TaRuAs in F-43m by hybrid DFT (HSE06) => calculated bandgap energy 1.3 eV